First-principles data

diamond cubic Si (Fd-3m), Ir on Si's site, net spin 0 μB at charge +1 and 1 μB at charge 0 by DFT-HSE06 (remark: from an extrapolated curve; such barriers missed their lab check, and real ones can be far lower) -> classical capture barrier from the configuration-coordinate curves (electron capture at charge +1) 0.27 eV
baddeleyite-type HfO2, pair made of oxygen-site carbon and an oxygen vacancy (CO–VO), at O sites with 4 Hf neighbors (average 2.20 Å) and 3 Hf neighbors (average 2.08 Å), spin moment 1 μB in the +1 charge state and 0 μB in the 0 charge state by DFT-HSE06 (remark: one charge is never the lowest (negative U); the host also self-traps holes; from an extrapolated curve; such barriers missed their lab check, and real ones can be far lower) -> classical capture barrier from the configuration-coordinate curves (hole capture at charge 0) 0.52 eV